α-beryllium monoxide by HSE => computed band gap 9.58 eV; vs expt.: band gap = 10.5 eV (300 K, average over anisotropy)
CrTeSe (P3m1) by r2SCAN+rVV10 => field gradient Vzz (Cr) -0.70 ×10²¹ V/m², field gradient's asymmetry (Cr) 0.00, quadrupole coupling size (Cr) 2.54 MHz, highest NQR line (Cr) 1.27 MHz, field gradient Vzz (Te) -21.4 ×10²¹ V/m², field gradient's asymmetry (Te) 0.00
InPuSn₂Br₈ (P1̄) by r2SCAN+U => field gradient Vzz (In) -2.69 ×10²¹ V/m², field gradient's asymmetry (In) 0.07, quadrupole coupling size (In) 50.2 MHz, highest NQR line (In) 8.36 MHz, field gradient Vzz (Sn) -11.1 ×10²¹ V/m², field gradient's asymmetry (Sn) 0.19
C₂₂H₂₄CuN₆O₁₀ (P1̄) by r2SCAN+rVV10 => elastic constant (C24) 4.1 GPa, elastic constant (C25) 4.6 GPa, elastic constant (C26) -1.8 GPa, elastic constant (C34) 0.8 GPa, elastic constant (C35) -1.2 GPa, elastic constant (C36) 1.3 GPa
Cs2LiWF6 (Pmmn) by r2SCAN+U => electron mass (along c) 0.48 m_e, electron mass (along a) 0.51 m_e, electron mass (along b) 0.52 m_e
KCuP3O9 (P1) by r2SCAN shifted to the HSE06 gap => onset of direct absorption at 1 per μm 4.35 eV, computed onset above band gap 0.04 eV, onset of direct absorption at 10 per μm 6.85 eV, direct absorption at 589 nm 0.00 per μm, efficiency of an ideal solar cell 0.5 μm thick by direct absorption 0.0 %
Sr₂IrP (Amm2) by r2SCAN+rVV10 => unscreened plasma energy of free electrons 2.04 eV, least unscreened plasma energy over polarisations 1.03 eV, lowest plasmon 6.64 eV, sunlight absorbed by an opaque piece 59 %, daylight through a 10 nm film 34 %, width of hyperbolic range 0.00 eV
IrAsSe (Pca2₁) by r²SCAN => energy above hull 0.0 meV/atom, cohesive energy 4.79 eV/atom, density 10.78 g/cm³, formation energy with spin-orbit coupling -0.607 eV/atom; vs expt.: IrAsSe (pyrite type, Pa-3): density = 10.97 g/cm³ (298 K, X-ray density)